formula, case, functional, remark, EA [eV]
PtZrS2Se2, "nanosheet, biaxial strain ε_∥ = +0.75%", DFT-LDA, doubtful, 5.16